Calculated properties

At the rev-vdW-DF2 level, RhHCl$_{2}$(ads) on Rh(111) shows an adsorbate net charge from Bader charge analysis of -0.55 e, a ΔΦ upon adsorption (1 adsorbate per 1.01 nm²) of -0.12 eV and a highest unscaled harmonic adsorbate frequency ω$_{max}$ of 951 cm^-1. At the HSE06 on r2SCAN geometries level, an In atom (bonded to 6 O; 3.33 Å from the defect) at interstitial H (charge +1; as a hydroxyl; nearest metals In at 2.6 Å, In at 2.6 Å, In at 2.8 Å, Ga at 3.3 Å and In at 3.3 Å) in non-crystalline InGaZnO$_{4}$ (remark: such values missed their lab check, which had only other elements; a learned potential made the glass) shows a ¹¹⁵In nuclear quadrupole coupling constant (C_Q) of -216 MHz. At the RPBE ΔSCF on r2SCAN+rVV10 geometries level, a surface Mo atom (bonded to H, O and 10 Mo, and to O of the adsorbate; 1.1 Å below the adsorbate-free surface's top heavy atom) beside the adsorbed product of the step MeOH → OMe* + H* (MeOH dissociates at a bond to H) on Mo(110), with half a layer of O in threefold hollows (2×1) (coverage 0.89 per nm²) (remark: the product may have lower forms) shows a Mo 3d5/2 core-electron binding energy (CEBE) from E$_{F}$ on a scale anchored to one measured line of 228.19 eV and a Mo 3d5/2 CLS relative to the substrate component of 0.29 eV. At the ωB97X-D3(BJ) level, the gas-phase reaction Si(CH3)3(N(CH3)2) + HOSiH2OSiH2OH → Si(CH3)3(OSiH2OSiH2OH) + HN(CH3)2 (second reactant: a molecular model of a pair of neighbouring silanols; surface modeled: silica) shows a reacting Si-N bond length in reactant 1 of 1.74 Å, a Si–N Mayer bond order in the first reactant (reacting bond) of 1.07, a net charge on the Si atom in reactant 1 by Hirshfeld partitioning of 0.41 e, a H-O distance (shorter reacting bond in the second reactant) of 0.96 Å, a H-O Mayer bond order (shorter reacting bond in the second reactant) of 0.94 and a H-O distance (longer reacting bond in the second reactant) of 0.97 Å. According to harmonic transition-state theory on rev-vdW-DF2, the reaction Ir(C2H4)(Cp)* → Ir(Cp)* + C2H4* on Al/Ir-terminated IrAl(110) (remark: this method missed its lab check on barriers) has a log10 of the rate constant of the forward reaction in s⁻¹ at 200 °C of 0.8, a log10 of the rate constant of the forward reaction in s⁻¹ at 300 °C of 3.2, a log10 of the rate constant of the forward reaction in s⁻¹ at 400 °C of 4.9 and a log10 of the site-normalized backward rate constant in s⁻¹ at unit coverages, 300 °C of -1.8. At the DFT (r2SCAN) level, an O atom (bonded to 2 Ga and 2 Zn; 3.52 Å from the defect) at interstitial H (charge +1; as a hydroxyl; nearest metals Ga at 2.3 Å, In at 2.4 Å, Ga at 2.5 Å, Ga at 2.8 Å and In at 3.0 Å) in amorphous InGaZnO_x (In/Ga/Zn molar ratio 2/1/1) (remark: not checked against measurements; a learned potential made the glass; without the cell's charged background, about 0.2 eV higher per unit of positive charge; with the core hole its sign may differ) shows an initial-state chemical shift of the O 1s binding energy from its mean in the defect-free film of 0.35 eV and a ΔE$_{B}$(O 1s, initial state) with respect to the same site in the defect-free cell of -0.07 eV. At the ωB97M-V/SMD//B3LYP-D4 level, the cleavage of the Ga–P bond by HF in water for the Ga(OH)$_{2}$(H$_{2}$O)-PH$_{2}$ cluster model of GaP (with 6 extra explicit water molecules and 1 M etchant, route where the new group first attaches to the metal) (remark: this method missed its lab check; in ωB97M-V/SMD it lies below a neighboring minimum, so is no barrier from that side; includes the metal's uptake of water; the metal may hold too few waters) shows a relative Gibbs energy of TS3 (Ga-P scission, 25 °C, separated reactants = 0) of -21.4 kJ mol⁻¹. According to rev-vdW-DF2, MoO(HCl)(NH$_{2}$)Cl bound to the (001) face of β-Mo$_{2}$N terminated by both molybdenum and nitrogen (remark: some starts fell apart, so it may be short-lived) has a Mo–N bond length in the adsorbate of 2.14 Å, a N–H bond length in the adsorbate of 1.02 Å and a Mo–O bond length in the adsorbate of 1.83 Å. At the r2SCAN+rVV10 level, SiCl2 adsorbed on hydroxylated α-Al2O3(0001), with 15.3 bridging OH per nm² (coverage 0.73 per nm², intact) shows an energy cost of deforming the surface to its adsorbed geometry of 0.96 eV, an adsorbate distortion energy of 0.15 eV, an interaction energy (E$_{int}$) of the distorted fragments, adsorbate and surface of -2.77 eV, a nonlocal dispersion contribution to the adsorption energy of -0.32 eV, a ZPE change on adsorption of 0.05 eV and a highest harmonic ν̃ of the adsorbate of 590 cm^-1. At the RPBE level, the fcc Cu Σ9 (221)[1-10] symmetrical tilt grain boundary containing Ti (1.3 solute atoms/nm²) (remark: the same calculation in r2SCAN missed its lab check) shows a ΔE$_{seg}$ of the lowest-energy segregation site vs. the most stable bulk Cu site (negative = favourable) of -0.16 eV. At the rev-vdW-DF2 level, CH$_{3}$CH$_{2}$CH$_{2}$C* → CH$_{3}$CH$_{2}$CHC* + H* on the Si-terminated C54-TiSi$_{2}$(111) surface (remark: this method missed its lab check) shows an activation energy from the adsorbed reactant of 0.68 eV. According to scalar-relativistic Hartree-Fock, the isolated neutral P–Ca diatomic system (lowest state found, E(AB) − E(A) − E(B)) (remark: not checked against measurements) has an E$_{int}$ at R = 1.6 Å of 9.843 eV, an E$_{int}$ at R = 1.8 Å of 5.394 eV, an E$_{int}$ at R = 2 Å of 2.804 eV and an E$_{int}$ at R = 2.2 Å of 0.949 eV. According to r2SCAN+rVV10//rev-vdW-DF2, the reaction Ni(dmap)* → Ni(CH3N(CH3)CH2C(CH3)O)* + H* on Ni(111) (dmap: 1-dimethylamino-2-propoxide) (remark: this method puts whole depositions too far uphill) has a ΔE$_{rxn}$ (species adsorbed separately) of 0.34 eV. At the r2SCAN+rVV10 level, S-site CH$_{3}$ substitutional in a freestanding trigonal-prismatic (2H) WS$_{2}$ monolayer (remark: the same atoms are lower as another defect; a lower bound, as the guest's own compounds aren't counted; not checked against measurements) shows an E$_{f}$(q=0) under W-rich conditions with graphite and H$_{2}$ gas as the C and H references of 2.04 eV and an E$_{f}$(q=0) under S-rich conditions with graphite and H$_{2}$ gas as the C and H references of 3.31 eV. According to ωB97M-V/SMD//B3LYP-D4, the aqueous reaction CH3C(O)OOH + H14Si9 (SMILES [SiH2]1[SiH]2[SiH2][SiH]3[SiH2][SiH]1[SiH2][SiH]3[SiH2]2) → CH3COOH + H14OSi9 (SMILES O1[SiH]2[SiH2][SiH]3[SiH2][SiH]1[SiH2][SiH]([SiH2]2)[SiH2]3) (purely implicit solvation in pure water, undissociated molecules at 1 M) (remark: checked against only a few measurements) has a Δ$_{r}$G(25 °C) of -473.5 kJ mol⁻¹ and a change in electronic energy on reaction of -480.5 kJ mol⁻¹. According to detailed balance with unit sticking on RPBE//rev-vdW-DF2, AlCpCl2 adsorbed on Al/Sc-terminated Al3Sc(111) (remark: the same calculation in rev-vdW-DF2 missed its lab check on binding energies; some starts fell apart, so it may be short-lived) has a base-10 logarithm of the desorption rate constant in s⁻¹ at 200 °C of 11.4, a base-10 logarithm of the desorption rate constant in s⁻¹ at 300 °C of 12.4 and a base-10 logarithm of the desorption rate constant in s⁻¹ at 400 °C of 13.0. At the hybrid DFT (HSE06) level, YPt$_{2}$Sn in P6$_{3}$/mmc, no. 194 (structure optimized with r2SCAN) shows a mean Fermi velocity v$_{F}$ of 7.87 ×10⁵ m/s. At the DFT (r2SCAN) level, the (31-42)-twin boundary in A3-structured Ti (remark: not checked against measurements; r2SCAN puts another bulk phase lower; may depend on the cell's size; the boundary is a wide layer) shows a work of separation of 3.44 J m-2. At the rev-vdW-DF2 level, ZnF$_{2}$(ads) on W(110) (remark: this method missed its lab check; an adsorbate has partly split; some starts fell apart, so it may be short-lived) shows a chemisorption or physisorption energy (negative if bound) of -2.67 eV and a formation energy, ΔE$_{form}$, using solid Zn, HF gas and H$_{2}$ gas as references of -2.25 eV. At the r2SCAN-D4//ωB97X-D3(BJ) level, dissociative electron ionisation of an isolated GeOCl$_{2}$ molecule into GeOCl⁺, atomic chlorine and 2 outgoing electrons (remark: not checked against measurements) shows a thermochemical threshold E$_{th}$(0 K) of 12.85 eV. At the CCSD(T)//ωB97X-D3(BJ) level, the gas-phase dissociative electron attachment e⁻ + InMe2(iPr) → InMe(iPr) + CH3⁻ (remark: not checked against measurements) shows a thermochemical threshold E$_{th}$(0 K) of 2.62 eV. According to r2SCAN-D4/SMD//B3LYP-D4 with no outer waters and a literature proton hydration energy, the aqueous equilibrium [Ga(C2H3N3)(H2O)5]³⁺ ⇌ [Ga(C2H3N3)(OH)(H2O)4]²⁺ + H⁺ (ligand, in any protonation state: 1,2,4-triazole) (remark: the same calculation in ωB97M-V/SMD missed its lab check; the method's mean absolute error on like measurements is 4.0 log units) has an acid dissociation constant (pKa) at 25 °C of -3.2. At the r2SCAN+rVV10 level, antipolar orthorhombic (Pbca) HfO2 with Ti on 6.25% of the cation sites (clamped to the polar phase's (001) plane at -1% biaxial strain, in its own lowest orientation, one quasi-random Hf30Ti2O64 cell) shows an effective coordination number of Ti of 6.5, a mean bond length around Ti of 2.039 Å, an effective coordination number of Hf of 6.9, a mean bond length around Hf of 2.126 Å, an effective coordination number of O of 3.4 and a mean bond length around O of 2.117 Å. According to HSE06 on r2SCAN+rVV10 geometries, a freestanding (100)-oriented tetragonal HfO$_{2}$ (P42/nmc) thin film with a thickness of 8 cation layers (indexed with a = 3.6 Å, b = 3.6 Å, c = 5.2 Å, 3 × (O → NH) per 37 Å² on each surface) (remark: not checked against measurements; it may have no barrier to the lower form; rough, as the bare film leaves this phase; only metastable) has an energy of reaction of the bare film with NH$_{3}$ to release H$_{2}$O, per O replaced by NH (exothermic if negative) of 1.105 eV.